Crystal & Symmetry & Method & Result \\
\hline
Ru4GeSi & Pmn21 & PBEsol & volumetric mass density 10.57 g/cm³; average nearest-neighbor distance 2.462 Å; lattice constant a 4.034 Å; lattice parameter b 5.281 Å; unit-cell parameter c 7.449 Å; mean Ru–neighbor distance (13 nearest neighbors) 2.713 Å \\
Mg4ZnO5 & C2/m & PBE & calculated band gap 3.59 eV \\